Within r²SCAN+rVV10, from the Fermi surface, tetragonal YTe₅ [P4/nmm, No. 129] is found to have an average Drude plasma frequency of 7.06 eV.
NaLaRhH6 [Pmmm] was studied in r²SCAN+rVV10, from the Fermi surface, where its average Drude plasma frequency equals 3.29 eV.
Within r²SCAN, from the Fermi surface, orthorhombic Y₂AlGe₂ [Immm, No. 71] is found to have an average Drude plasma frequency of 4.33 eV.
Within r²SCAN, from the Fermi surface, monoclinic TaNi₃ is found to have an average Drude plasma frequency of 2.74 eV.